Simulation summary

| compound | space group | system | functional | selenium Bader net charge at a total defect charge of 0 [e] |
|---|---|---|---|---|
| galena (PbS) | Fm-3m | Se on S's site | r²SCAN+rVV10 | -0.96 |